When Al-substituted Pbca ZrO2 (antipolar orthorhombic), Al/(all cations) = 12.5%, compensating O vacancy site fraction = 3.12% (σ = 0, single SQS configuration, Zr28Al4O62) is calculated with r2SCAN+rVV10, the mean Bader net atomic charge on aluminum is 2.59 e, the mean Bader net atomic charge on zirconium is 2.68 e and the mean Bader net atomic charge on oxygen is -1.38 e.